DFT results

- orthorhombic Pd$_{3}$SbSn$_{2}$ (#63): r2SCAN+rVV10 incompressibility 124 GPa
- scheelite-type thallium(I) perrhenate: r2SCAN incompressibility 26 GPa [experiment: TlReO4 (phase not stated): bulk modulus 26 GPa]
- tetragonal Bi$_{4}$Hf$_{5}$ (#87): r2SCAN+rVV10 incompressibility 63 GPa
- YFe10Si2 (Immm): r2SCAN incompressibility 138 GPa
- rhombohedral Co$_{3}$Ho$_{2}$Tm$_{2}$ (#166): r2SCAN incompressibility 64 GPa
- rhombohedral bismuth: r2SCAN+D4 incompressibility 32 GPa [experiment: bulk modulus 32.5 GPa (trigonal, single crystal, 300 K, Reuss value from single-crystal elastic constants)]
- monoclinic Sb$_{3}$Te$_{6}$Y (#11): r2SCAN+rVV10 incompressibility 29 GPa
- cubic CaNd$_{6}$Se$_{8}$ (#225): r2SCAN incompressibility 67 GPa